First-principles data

With LAK on r2SCAN geometries, we obtain for an O atom (bonded to 2 Ga and 1 Zn; 3.24 Å from the defect) at interstitial H (charge -1; as H on metal; nearest metals Zn at 1.7 Å, Zn at 1.7 Å, Ga at 2.6 Å, Ga at 3.0 Å and Zn at 3.6 Å) in amorphous indium gallium zinc oxide with an atomic ratio of In:Ga:Zn = 1:3:2 (remark: such values missed their lab check; a learned potential made the glass; usually not the lowest form at this charge) a C_Q (e²qQ/h) of ¹⁷O of 5.81 MHz. Calculations on an O atom (bonded to 3 In and 1 Zn at 1.98 to 2.41 Å) in amorphous indium gallium zinc oxide with an atomic ratio of In:Ga:Zn = 5:1:3 (pristine, quenched model 5) with r²SCAN (remark: such values missed their lab check; a learned potential made the glass) yield a C_Q (e²qQ/h) of ¹⁷O of 2.53 MHz and a quadrupolar asymmetry of 0.60. Calculations on an O atom (bonded to 1 In and 2 Ga; 3.67 Å from the defect) at an O vacancy with one H 2.6 Å away (charge -1; as H on metal; the missing O was bonded to 2 In and 1 Ga; the metals nearest to the vacant site are Ga at 1.6 Å, In at 1.9 Å, In at 2.0 Å, Ga at 3.6 Å and In at 3.7 Å) in In-Ga-O in the amorphous phase (In:Ga at. ratio 1:1) with r²SCAN (remark: such values missed their lab check; a learned potential made the glass; metals trap two of the electrons, and in HSE06 such forms are almost never as stable as charge +1) yield a C_Q (e²qQ/h) of ¹⁷O of 5.28 MHz and a quadrupolar asymmetry of 0.37. Calculations on an O atom (bonded to 3 Ga; 3.91 Å from the defect) at interstitial H (charge -1; as a hydroxyl; nearest metals Ga at 2.4 Å, Ga at 2.6 Å, Ga at 3.0 Å, Ga at 3.4 Å and Ga at 3.4 Å) in amorphous Ga2O3 with LAK on r2SCAN geometries (remark: such values missed their lab check; a learned potential made the glass; metals trap two of the electrons; includes a lasting rearrangement of the glass) yield a C_Q (e²qQ/h) of ¹⁷O of 4.97 MHz. With LAK on r2SCAN geometries, we obtain for an O atom (bonded to 2 Ga and 2 Zn; 3.29 Å from the defect) at an O vacancy holding two H (charge +2; as one H on metal and a hydroxyl; the missing O was bonded to 2 Ga and 2 Zn; nearest metals Ga at 1.7 Å, Ga at 2.3 Å, Zn at 2.4 Å, Zn at 2.5 Å and Ga at 3.5 Å) in Ga-Zn-O in the amorphous phase (Ga:Zn at. ratio 2:1) (remark: such values missed their lab check; a learned potential made the glass) a C_Q (e²qQ/h) of ¹⁷O of -2.31 MHz. With HSE06 on r2SCAN geometries, we obtain for an O atom (bonded to 1 In and 2 Ga; 2.52 Å from the defect) at an O vacancy with one H 2.3 Å away (charge -1; as H on metal; the missing O was bonded to 1 In and 3 Ga; the metals nearest to the vacant site are Ga at 1.6 Å, Ga at 1.7 Å, Ga at 2.3 Å, In at 2.7 Å and Ga at 3.3 Å) in In-Ga-O in the amorphous phase (In:Ga at. ratio 1:2) (remark: such values missed their lab check; a learned potential made the glass; metals trap two of the electrons, and in HSE06 such forms are almost never as stable as charge +1; the sign means little, as η is near 1) a C_Q (e²qQ/h) of ¹⁷O of -4.28 MHz. With HSE06 on r2SCAN geometries, we obtain for an O atom (bonded to 2 In and 1 Ga; 3.78 Å from the defect) at interstitial H (charge -1; as H on metal; nearest metals In at 1.9 Å, In at 1.9 Å, Zn at 2.3 Å, In at 2.7 Å and Ga at 3.3 Å) in amorphous In-Ga-Zn oxide (In:Ga:Zn = 3:2:1) (remark: such values missed their lab check; a learned potential made the glass; usually not the lowest form at this charge) a C_Q (e²qQ/h) of ¹⁷O of 6.12 MHz. Calculations on an O atom (bonded to 1 In, 1 Ga and 2 Zn at 1.90 to 2.16 Å) in amorphous indium gallium zinc oxide with an atomic ratio of In:Ga:Zn = 4:1:1 (pristine, quenched model 6) with r²SCAN (remark: such values missed their lab check; a learned potential made the glass) yield a C_Q (e²qQ/h) of ¹⁷O of -3.13 MHz and a quadrupolar asymmetry of 0.82. With r²SCAN, we obtain for an O atom (bonded to 2 In and 1 Ga; 2.73 Å from the defect) at an O vacancy (charge +2; the missing O was bonded to 2 In and 1 Ga; nearest metals Ga at 2.3 Å, In at 2.5 Å, In at 2.5 Å, Ga at 2.6 Å and In at 2.9 Å) in In-Ga-O in the amorphous phase (In:Ga at. ratio 3:1) (remark: such values missed their lab check; a learned potential made the glass) a C_Q (e²qQ/h) of ¹⁷O of 5.37 MHz and a quadrupolar asymmetry of 0.14. Calculations on an O atom (bonded to 2 In and 1 Ga; 3.44 Å from the defect) at interstitial H (charge -1; as H on metal; nearest metals In at 1.9 Å, In at 1.9 Å, In at 2.8 Å, Ga at 3.0 Å and Ga at 3.1 Å) in amorphous In-Ga-Zn oxide (In:Ga:Zn = 2:3:1) with r²SCAN (remark: such values missed their lab check; a learned potential made the glass; usually not the lowest form at this charge; includes a lasting rearrangement of the glass) yield a C_Q (e²qQ/h) of ¹⁷O of 5.06 MHz and a quadrupolar asymmetry of 0.51. With HSE06 on r2SCAN geometries, we obtain for an O atom (bonded to 4 Zn; 3.32 Å from the defect) at an O vacancy with one H 2.8 Å away (charge -1; as H on metal; the missing O was bonded to 3 Ga; the metals nearest to the vacant site are Ga at 1.5 Å, Ga at 1.6 Å, Ga at 2.5 Å, Zn at 3.3 Å and Zn at 3.7 Å) in Ga-Zn-O in the amorphous phase (Ga:Zn at. ratio 1:2) (remark: such values missed their lab check; a learned potential made the glass; metals trap two of the electrons, and in HSE06 such forms are almost never as stable as charge +1) a C_Q (e²qQ/h) of ¹⁷O of -1.54 MHz. Calculations on an O atom (bonded to 4 Zn; 3.23 Å from the defect) at an O vacancy holding one H (charge -1; as H on metal; the missing O was bonded to 1 In and 3 Zn; nearest metals Zn at 1.9 Å, Zn at 2.0 Å, Zn at 2.1 Å, In at 2.6 Å and Zn at 3.1 Å) in In-Zn-O in the amorphous phase (In:Zn at. ratio 1:5) with r²SCAN (remark: such values missed their lab check; a learned potential made the glass; metals trap two of the electrons, and in HSE06 such forms are almost never as stable as charge +1) yield a C_Q (e²qQ/h) of ¹⁷O of 3.03 MHz and a quadrupolar asymmetry of 0.34. With r²SCAN, we obtain for an O atom (bonded to 2 In and 1 Ga at 1.85 to 2.13 Å) in amorphous indium gallium zinc oxide with an atomic ratio of In:Ga:Zn = 10:1:1 (pristine, quenched model 6) (remark: such values missed their lab check; a learned potential made the glass) a C_Q (e²qQ/h) of ¹⁷O of 4.79 MHz and a quadrupolar asymmetry of 0.45. Calculations on an O atom (bonded to 2 Ga and 1 Zn at 1.82 to 2.00 Å) in amorphous Ga-Zn oxide (Ga:Zn = 1:1) (defect-free, quenched sample 7) with r²SCAN (remark: such values missed their lab check; a learned potential made the glass; the sign means little, as η is near 1) yield a C_Q (e²qQ/h) of ¹⁷O of -4.37 MHz and a quadrupolar asymmetry of 0.97. Calculations on an O atom (bonded to 1 In and 2 Ga at 1.81 to 2.31 Å) in In-Ga-O in the amorphous phase (In:Ga at. ratio 1:5) (pristine, quenched model 6) with r²SCAN (remark: such values missed their lab check; a learned potential made the glass) yield a C_Q (e²qQ/h) of ¹⁷O of 4.90 MHz and a quadrupolar asymmetry of 0.40. With LAK on r2SCAN geometries, we obtain for an O atom (bonded to 1 In and 2 Ga; 2.96 Å from the defect) at an O vacancy holding one H (charge -1; as H on metal; the missing O was bonded to 1 In, 2 Ga and 1 Zn; nearest metals Zn at 1.9 Å, Ga at 1.9 Å, In at 2.5 Å, Ga at 2.9 Å and Ga at 3.1 Å) in InGaZnO<sub>4</sub> with an amorphous structure (remark: such values missed their lab check; a learned potential made the glass; it may ionize in a larger cell; metals trap two of the electrons, and in HSE06 such forms are almost never as stable as charge +1; includes a lasting rearrangement of the glass) a C_Q (e²qQ/h) of ¹⁷O of 5.33 MHz.